{"compound": "rubidium iron fluoride RbFe2F6", "space_group": "Pnma", "method": "r2SCAN+U", "electron density of states mass [m_e]": 38, "effective density of conduction states at 300 K [per cm³]": 6e+21, "distance to the next conduction band of its spin [eV]": 0.00, "hole density of states mass [m_e]": 32, "effective density of valence states at 300 K [per cm³]": 4.6e+21, "distance to the next valence band of its spin [eV]": 0.00}